Simulation summary

## rock-salt BaTe (space group Fm-3m), (110) surface, 22.6 Å film
r²SCAN results
calculated Eg (direct): 1.626 eV

## Ag (space group R-3m), (11-20) surface, 4.3 Å film
LDA results
remark: doubtful: it includes the strain energy of another functional's geometry
surface energy per unit area: 1.51 J/m^2
lab value: Ag (Fm-3m): mean surface energy 1.14 J/m²